First-principles data

Calculations on aniline adsorbed on SiO2(101) (α-cristobalite, 4.9 Si-H/nm²) (1.63 nm² supercell) with HSE06-D3(BJ)//r2SCAN+rVV10 (remark: not checked against measurements) yield a molecular adsorption energy (negative if bound) of -0.55 eV.
With r2SCAN+rVV10, we obtain for tetrakis(dimethylamido)hafnium adsorbed on a full inhibitor layer of bis(dimethylamino)dimethylsilane (bound by SiMe2(NMe2)2 → SiC4H12N* + C2H6N*; 1.3 per nm²), less one molecule per cell, on bare W(110) (1.48 nm² cell) (remark: not checked against measurements) a molecular adsorption energy (negative if bound) of -2.44 eV.
With rev-vdW-DF2//r2SCAN+rVV10, we obtain for H2 adsorbed on a full inhibitor layer of hexafluoroacetylacetone (enol) (bound by Hhfac + NH2* → C5HO2F6* + NH3; 1.7 per nm²) on amorphous Si3N4 surface with 4.3 NH2 nm⁻² and 4.3 NH nm⁻² (1.16 nm² supercell) (remark: r2SCAN+rVV10 missed its lab check on layers' densities and losses; one patch of a glass that a learned potential made; the slab has a lower form) a molecular adsorption energy (negative if bound) of -0.06 eV.
With optB88-vdW//r2SCAN+rVV10, we obtain for H2 adsorbed on amorphous HfO2 with 6.7 OH per nm², carrying the product of O-H* + RuCp2 → O-Ru(C5H5)* + CpH (1.19 nm² supercell) (remark: not checked against measurements; one patch of a glass that a learned potential made; the reference surface relaxed to a lower form) a molecular adsorption energy (negative if bound) of -0.19 eV.
With r2SCAN+rVV10, we obtain for Hf(NO3)4 adsorbed on a full inhibitor layer of acetylacetone (enol) (bound by Hacac → C5H7O2* + ½ H2; 2.5 per nm²) on Ru (0001), bare (1.57 nm² supercell) (remark: not checked against measurements; it binds more strongly between the inhibitors; the adsorbed precursor is ionized, so this holds only at about one per cell) a molecular adsorption energy (negative if bound) of -1.02 eV.
With RPBE//r2SCAN+rVV10, we obtain for trichloro(cyclopentadienyl)hafnium adsorbed on TiN(111), with a full layer of O in the places of the next N, and H on one O in three (0.93 nm² cell) (remark: not checked against measurements) a molecular adsorption energy (negative if bound) of 0.07 eV.